First-principles data

Within r2SCAN+rVV10, Tl4BaTe3 (space group R-3m) is found to have a shear modulus of 13 GPa and a Young's modulus of 33 GPa.
MoPt2Zn (space group P4/mmm) (no spin) was studied in DFT-r2SCAN, where its shear modulus equals 105 GPa and its Young's modulus equals 275 GPa.
VFeO3 (space group Pna2_1, No. 33) was studied in r2SCAN+U, where its shear modulus equals 92 GPa and its Young's modulus equals 240 GPa.
Within DFT-r2SCAN, TiCoAl2 (space group Cmcm) is found to have a shear modulus of 70 GPa and a Young's modulus of 180 GPa.
Within r2SCAN+rVV10, MoO5P (space group P4/n, No. 85) is found to have a shear modulus of 56 GPa and a Young's modulus of 131 GPa.
Within r2SCAN+rVV10, Sr3C6Se2Cl2 (space group P-3m1) is found to have a shear modulus of 27.1 GPa and a Young's modulus of 69.9 GPa.
KBSe3 (space group Cc, No. 9) was studied in r2SCAN+rVV10, where its shear modulus equals 11 GPa and its Young's modulus equals 28 GPa.
C15 Ni2Sc was studied in DFT-PBE, where its shear modulus equals 62 GPa and its Young's modulus equals 163 GPa.